When a monoclinic Ti<sub>3</sub>Zr<sub>2</sub>Ge<sub>4</sub>(0 1 0) slab (space group P2<sub>1</sub>/c, monoclinic) (13.8 Å film) is calculated with LDA (remark: doubtful: it includes the strain energy of another functional's geometry), the surface formation energy is 2.40 J/m^2.
When a neutral V<sub>Zn</sub> center (9-fold site) in tetragonal Zn<sub>3</sub>Zr<sub>2</sub> (space group P4/mbm, tetragonal) (30-atom cell, Zr-rich) is calculated with HSE06 (remark: doubtful: it includes the strain energy of another functional's geometry), the defect formation energy is 1.33 eV.
When a neutral Cr<sub>W</sub> center in cubic Mn<sub>4</sub>CrW (space group F-43m, cubic) (24-atom cell, from the pure elements) is calculated with TM (remark: doubtful: it includes the strain energy of another functional's geometry), the defect formation energy is 0.74 eV.
When hexagonal GaCuU (space group P6<sub>3</sub>/mmc, hexagonal) is calculated with LDA, the density of states within about 0.2 eV of the Fermi energy is 1.520 states/eV per atom, the spin polarisation of the electronic states near the Fermi level is 36.96 % and the largest single-site spin moment (m<sub>max</sub>) is 1.821 Bohr magnetons.